DFT results

r²SCAN run on Pt5AlP (101) [P4/mmm], outermost layer half a layer of Pt, subsurface Pt and Pt finished: outer atoms move out from slab middle (Pt) = -0.21 Å
r²SCAN run on Rb7Au5O2 (001) [Immm], outermost layer Au, subsurface 2 Rb finished: outer atoms move out from slab middle (Au) = -0.22 Å